First-principles data

Crystal; Space group; Case; Functional; Remark; Result
cleavage of the Si–O bond in the Zr silicate model cluster SiF3-OZr(OH)3 by aqueous HF2⁻; -; associative attack at 1 molar etchant, with 3 more water molecules included explicitly; PBE0-D3(BJ)/SMD//B3LYP-D4; "this method missed its lab check; the change with temperature is unreliable; the metal has fewer neighbors than in many solids, so may react far more easily than its film; the metal may hold too few waters; forms with a further bridge, which can be much lower, were left out"; log10(k_Eyring/s⁻¹) per bond at 80 °C with 1 mol/L etchant 5.3
wurtzite ZnO; -; Ir-on-Zn substitution, net magnetization 0 μB (q = +3), 1 μB (q = +2); r2SCAN meta-GGA; "one charge would lose its carrier to a band; such energies were too low in their lab check"; "vertical luminescence energy for conduction-band electron capture, initial defect charge +3 0.36 eV; vertical optical ionization energy, hole to the valence band, initial charge state +3 0.90 eV"
A-type La2O3; -; N-on-O substitution paired with an Al-on-La substitution, charge 0, spin 1/2, on the O site with 6 La at a mean 2.73 Å, about Cs symmetry, nucleus: La with 6 O at 2.38 to 2.75 Å and 1 N at 2.70 Å, 2.7 Å from the atom with the most spin, mean of 2 alike; PBEsol on HSE06 geometries; "this charge is never the stable one; the isotropic part lacks core polarization"; "isotropic hyperfine constant a_iso of ¹³⁹La -18.9 MHz; anisotropic HF constant b of ¹³⁹La (defined by A∥ = a + 2b) 2.70 MHz"
Si on W's site in amorphous Ta40W35Si25; -; mean over sites; PBEsol on r2SCAN geometries; "not checked against measurements; a learned potential made the glass; only 1 site gave a value; sites were chosen for an easy hop of the host's atom"; "attractive interaction energy with a neighbouring W vacancy (negative if repulsive) 0.35 eV; activation barrier for a jump into an adjacent vacant W site 1.77 eV; ΔE_a vs W self-diffusion, vacancy hop (barrier difference − binding) -1.31 eV"
Rh; Fm-3m, No. 225; sulfur atoms randomly occupying rhodium lattice sites, 5.8 for every 100 atomic sites of the perfect crystal; LDA on PBEsol geometries; many defects may have changed form on relaxing; DOS at E_F 1.2 states/(eV atom)
clean monoclinic HfO2(-111) surface; -; "Si atom (in I3Si; bonded to 3 I, and to O of the surface) of reacted SiI4 (split into I3Si (on Hf and O) and I (on Hf)), adsorbate coverage of 0.76 per nm²"; r2SCAN ΔSCF on r2SCAN+rVV10 geometries; "not checked against measurements; other products may be lower"; "Si 2p3/2 core-level shift with respect to Si bound to 4 I atoms in gaseous SiI4 -0.69 eV; Si 2p3/2 initial-state shift vs. Si bound to 4 I in SiI4(g) 0.00 eV; Si 2p3/2 core-level shift minus its initial-state part, relative to Si bonded to 4 I in gas-phase SiI4 -0.69 eV"
amorphous Ga-Zn oxide (Ga:Zn = 1:2); -; "Ga atom (neighbours O at 1.82, 1.88 and 1.88 Å; H at 1.59 Å; nearest metal Zn at 2.82 Å; 1.59 Å from the defect) at interstitial H (charge -1; as H on metal; nearest metals Ga at 1.6 Å, Zn at 1.7 Å, Zn at 2.8 Å, Ga at 3.1 Å and Zn at 3.4 Å)"; r2SCAN ΔSCF; "not checked against measurements; a learned potential made the glass; usually not the lowest form at this charge; includes a lasting rearrangement of the glass; without the cell's charged background, about 0.2 eV higher per unit of positive charge"; ΔBE(Ga 2p) relative to the Ga mean in the defect-free film -0.02 eV
Si self-diffusion along the Σ19 (331)[1-10] symmetric tilt grain boundary in diamond-cubic Si; -; net charge 0 e; r2SCAN meta-GGA; "not checked against measurements; not relaxed in its magnetic state"; activation energy in the easiest direction minus the bulk value -1.21 eV
rutile SnO2; P42/mnm; S on O's site, net spin 0 μB at charge +2 and 1 μB at charge +1, in a metastable form at charge +2; r2SCAN meta-GGA; "one charge is never the lowest (negative U); this method missed its lab check"; "(2+/+) level relative to the valence band maximum 0.03 eV; (2+/+) level's depth below the conduction band minimum 1.75 eV"
gas-phase reaction Mo(MeCp)(CO)(NO) + Si(OH)(OSiH3)3 → MoH(OSi(OSiH3)3)(MeCp)(CO)(NO); -; "second reactant: a molecular model of a lone silanol; surface modeled: silica"; PW6B95-D3(BJ)//ωB97X-D3(BJ); not checked against measurements; ΔH‡(298 K) relative to separated reactants on the singlet surface -38.5 kJ mol⁻¹
Ti5Si3(0001) slab with one Rh atom substituted at the Ti site 3.8 Å below its Si/Ti-terminated surface; -; -; rev-vdW-DF2; -; "height h of Rh above the top atoms of the bare surface -3.84 angstrom; shift of Rh from its lattice site 0.01 angstrom; minimum Rh–Si interatomic distance 2.54 angstrom; minimum Rh–Ti interatomic distance 2.57 angstrom; partial charge on Rh from Bader analysis -1.03 e; maximum host-atom displacement 0.09 angstrom"
Aurivillius-phase Ta2Bi2SrO9; Cmc21, No. 36; Sc-on-Ta substitution; HSE06 hybrid DFT; -; "d_min(Sc–O), q = +2 1.98 angstrom; Sc displacement from the ideal lattice site, charge state +2 0.18 angstrom; d_min(Sc–O), q = +1 1.95 angstrom; Sc displacement from the ideal lattice site, charge state +1 0.27 angstrom; d_min(Sc–O), q = -2 2.01 angstrom; Sc displacement from the ideal lattice site, charge state -2 0.04 angstrom"
the reaction C6H6* → cyclo[CCHCHCHCHCH]* + H* on Pt(111); -; -; rev-vdW-DF2; not checked against measurements; energy of reaction with all species adsorbed separately 0.90 eV
aqueous conversion of [Ca(C2H4O7P2)(H2O)5]²⁻ (pentagonal bipyramidal, singlet, ligand bound by 2 phosphoryl O, protonated at alcohol O) to [Ca(C2H4O7P2)(H2O)4]²⁻ (pentagonal bipyramidal, singlet, ligand bound by 3 phosphoryl O, protonated at alcohol O); -; "balanced by liquid water; ligand, in any protonation state: 1-hydroxyethane-1,1-diphosphonate"; r2SCAN-D4/SMD//B3LYP-D4 with no outer waters; not checked against measurements; ΔG⦵ at 25 °C -0.2 kJ mol⁻¹
amorphous In-Zn-O with In:Zn = 1:5; -; "O atom (bonded to 4 Zn; 3.10 Å from the defect) at interstitial H (charge +1; as a hydroxyl; nearest metals Zn at 2.3 Å, Zn at 2.4 Å, Zn at 2.5 Å, Zn at 2.5 Å and Zn at 2.8 Å)"; LAK on r2SCAN geometries; "such values missed their lab check; a learned potential made the glass; the sign means little, as η is near 1"; C_Q(¹⁷O) -1.81 MHz
acid attack by aqueous H3O⁺ on the silicon nitride model cluster Si(OH)3-NHSi(NH2)3 with hydrolysis of its Si–N bond; -; associative attack at 1 molar etchant, with 3 more water molecules included explicitly; PBE0-D3(BJ)/SMD//B3LYP-D4; this method missed its lab check; relative free energy of the product complex (PC) at 25 °C, with the sum of the isolated reactants set to zero -56.9 kJ mol⁻¹
polar orthorhombic (Pca21) ZrO2 with La on 6.25% of the cation sites and Ta on 6.25% of the cation sites; -; (001) film, -2% biaxial strain, Zr28La2Ta2O64 SQS cell, homogeneous polarization switching via Pbcm with O crossing the cation planes; r2SCAN+rVV10; "this method missed its lab check; real films switch at far lower fields"; "intrinsic coercive field from max. dE/dP along the path, forward switching 13.0 MV/cm; intrinsic coercive field from max. dE/dP along the path, backward switching 12.1 MV/cm"
GeS2 in non-crystalline form; -; one N2 molecule, diffusion bottleneck in a single cell, its center 2.45 Å from the closest atom of the guest-free glass, closest contact d(N–S) = 3.10 Å; r2SCAN+rVV10; "a learned potential made the glass; the top is approximate, as no saddle converged"; "jump length across the barrier 6.3 angstrom; largest shift in position of a glass atom from before to after the hop 0.4 angstrom; single-hop migration barrier from the shallower site (coarser settings) 0.45 eV; ΔE‡ for that one hop from the deeper to the shallower site (coarser settings) 0.59 eV"
a-InGaZnO (In:Ga:Zn = 4:1:1); -; "O atom (of a hydroxyl; neighbours Ga at 1.94 Å (which has 4 O), In at 2.20 Å (3 O), In at 2.32 Å (6 O); H at 1.019 Å; 1.02 Å from the defect) at interstitial H (charge -1; as a hydroxyl; nearest metals Ga at 2.5 Å, Ga at 2.5 Å, In at 2.6 Å, In at 2.7 Å and In at 2.8 Å)"; r2SCAN meta-GGA; "not checked against measurements; a learned potential made the glass; the structure isn't a minimum in HSE06; metals trap two of the electrons, and in HSE06 such forms are almost never as stable as charge +1; without the cell's charged background, about 0.2 eV higher per unit of positive charge; with the core hole its sign may differ"; "O 1s binding energy shift without final-state effects, relative to the O average in the defect-free film 1.48 eV; O 1s BE shift (initial state only, same atom, defective minus pristine) 1.40 eV"
rearranged amorphous Si3N4 with F and NH; -; one impact of a neutral 25 eV Cl atom, θ_i = 0°, b = 1.77 Å from H at +0.7 Å and 1.30 Å from N at 0 Å relative to the top, T_slab = 0 K, depth positive below the host's top atom and negative above; r2SCAN molecular dynamics; "one trajectory, not a mean; a learned potential made the glass"; "projectile depth position (t = 46.8 fs) 0.32 angstrom; projectile depth position (t = 96.7 fs) -0.02 angstrom; projectile depth position (t = 170 fs) -0.90 angstrom; projectile depth position (t = 250.4 fs) -1.78 angstrom; projectile depth position (t = 331.2 fs) -2.29 angstrom"
baddeleyite (ZrO2); -; Sc-on-Zr substitution paired with a Cl-on-O substitution, charge +2, at a 3-fold site of O, C1 symmetry, atom: the defect's Cl, with 1 O, 1 Sc and 2 Zr as neighbours; r2SCAN meta-GGA; -; "ω_E (stiffest axis, all other atoms clamped) 361 1/cm; single-atom vibrational frequency along the axis of intermediate stiffness with all other atoms frozen 343 1/cm; Einstein wavenumber along the softest principal axis (all other atoms fixed) 224 1/cm"
an antiparallel bilayer of boron phosphide in Ab Ac stacking; -; sites lettered from the bottom, anions in capitals; optB86b-vdW; not checked against measurements; "energy relative to Ab Ba stacking -11.51 meV per unit cell; interlayer distance between facing atomic planes 3.842 angstrom"
bare In0.5Ga0.5As(110); -; O atom (bonded to H and C, and to Ga of the surface) of intact adsorbed MeOH, coverage 0.69 per nm²; PBEsol ΔSCF on r2SCAN+rVV10 geometries; "its lab check passed, but had no case like this; the alloy is an ordered stand-in"; O 1s BE (vs. E_vac of the adsorbate-free surface, one-point calibration to experiment) 538.30 eV
SiF3 adsorbed on silicon-terminated PtSi(011) (lattice axes b < a < c) with a precoverage of 10.1 Si per nm²; -; surface cell area 1.58 nm²; rev-vdW-DF2; this method missed its lab check on clean surfaces; "formation energy referenced to gas-phase HF, SiH4 and H2 -4.43 eV; shift in adsorption energy vs. the clean surface (positive if weaker) 0.24 eV"